First-principles data

[PBEsol] rhombohedral Zn₇S₄Se₃ in R3m, No. 160, +1.5% biaxial strain in the (0001) plane: lattice parameter a = 3.928 Å, c-axis length = 66.00 Å, density ρ = 4.647 g cm⁻³, mean nearest-neighbour distance = 2.361 Å, shortest center-to-vertex distance in the Se coordination polyhedron = 2.423 Å, d_max from Se to its first coordination shell = 2.450 Å